Calculations on a neutral Zn-on-Mn antisite in MnZnS2 (Cm) (32-atom cell, from the pure elements) with MACE-MPA-0 (machine-learned potential) yield a defect formation energy of -0.62 eV.
Calculations on neutral antisite phosphorus on the indium sublattice in CuPt-type In0.5Ga0.5P (relative to the pure elements, supercell of 28 atoms) with PW91 (remark: doubtful: it includes the strain energy of another functional's geometry) yield a defect formation energy of 1.63 eV.
Calculations on neutral antisite chromium on the copper sublattice in CuCrO2 (C2/m) (relative to the pure elements, supercell of 32 atoms) with PBEsol yield a defect formation energy of 0.34 eV.
With PBE+D3(BJ), we obtain for neutral antisite arsenic on the aluminum sublattice (site 1 of 8) in ordered AlP0.375As0.625 (Cm) (relative to the pure elements, supercell of 32 atoms) (remark: doubtful: it includes the strain energy of another functional's geometry) a defect formation energy of 2.22 eV.
With PBE+D3(BJ), we obtain for a neutral selenium vacancy in ordered In0.5Ga0.5Se0.5Te0.5 (P-6m2) (relative to the pure elements, supercell of 32 atoms) a defect formation energy of 2.46 eV.
With PBEsol, we obtain for a neutral Hf vacancy in monoclinic HfO2 (P21/c) (24-atom cell, Hf-rich) a defect formation energy of 17.50 eV.
With PBE, we obtain for a neutral Al vacancy (site 4 of 4) in Ti2NbAl9 (P-1) (24-atom cell, from the pure elements) (remark: doubtful: it relaxed to a cell whose proportions differ from the given one's by over 8%) a defect formation energy of 2.37 eV.
Calculations on a neutral gallium vacancy (site 4 of 4) in Ga4Al2N5P (P3m1) (relative to the pure elements, supercell of 36 atoms) with LDA (remark: doubtful: it includes the strain energy of another functional's geometry) yield a defect formation energy of 5.57 eV.
Calculations on neutral oxygen at an interstitial site in Ga2InN3 (P-3m1) (relative to the pure elements, supercell of 24 atoms) with PBE (remark: doubtful: it includes the strain energy of another functional's geometry) yield a defect formation energy of 1.86 eV.
Calculations on neutral carbon at an interstitial site in R8 Ge (R-3) (relative to the pure elements, supercell of 32 atoms) with PBE yield a defect formation energy of 2.61 eV.
Calculations on a neutral sulfur vacancy in 1T-TiS2 (biaxially strained by +3% in the (0001) plane, supercell of 27 atoms, sulfur-rich) with MACE-MPA-0 (machine-learned potential) (remark: doubtful: it includes the strain energy of another functional's geometry) yield a defect formation energy of 1.27 eV.
Calculations on a neutral Se-on-W antisite (site 1 of 4) in W4S3Se5 (P3m1) (36-atom cell, from the pure elements) with PBE+rVV10L (remark: doubtful: it includes the strain energy of another functional's geometry) yield a defect formation energy of 5.05 eV.
With PBEsol, we obtain for a neutral aluminum vacancy in MgAl2S2Se2 (I41md) (relative to the pure elements, supercell of 28 atoms) (remark: doubtful) a defect formation energy of 5.34 eV.
With PBEsol, we obtain for neutral antisite aluminum on the scandium sublattice in ScInAl2O6 (R3) (relative to the pure elements, supercell of 40 atoms) (remark: doubtful: it includes the strain energy of another functional's geometry) a defect formation energy of 1.83 eV.
Calculations on a neutral phosphorus vacancy (site 1 of 2) in ordered AlP0.75As0.25 (Amm2) (relative to the pure elements, supercell of 32 atoms) with PBE yield a defect formation energy of 4.05 eV.
With PBEsol, we obtain for a neutral native lutetium interstitial in LuScFe4O8 (C2/m) (relative to the pure elements, supercell of 28 atoms) (remark: not the ground state; doubtful) a defect formation energy of -3.46 eV.